LAK run on ZrSnO4 [Pmm2] (remark: doubtful: it includes the strain energy of another functional's geometry) finished: enthalpy of formation = -2.86 eV per atom
PBEsol run on tetragonal FePd2Ga [#123] finished: enthalpy of formation = -0.29 eV per atom
MS2 run on orthorhombic Ta2Ni5Pd5 [#47] (remark: doubtful: it includes the strain energy of another functional's geometry) finished: enthalpy of formation = -0.23 eV per atom
LDA run on trigonal CoGa2S4 [#164] (remark: doubtful: it includes the strain energy of another functional's geometry) finished: enthalpy of formation = -0.67 eV per atom
SCAN+rVV10 run on hexagonal Ni2Ge [#189] finished: enthalpy of formation = -0.35 eV per atom; vs measured: Ni2Ge (Pnma): formation enthalpy -0.38 eV/atom (298 K)
PBEsol run on tetragonal Zr8NiPdGa2 [#89] finished: enthalpy of formation = -0.44 eV per atom
MACE-MPA-0 (machine-learned potential) run on orthorhombic CsAuS2 [#63] finished: enthalpy of formation = -0.61 eV per atom
PET-MAD-S 1.6 (machine-learned potential) run on rhombohedral Hf2Se3 [#148] finished: enthalpy of formation = -1.45 eV per atom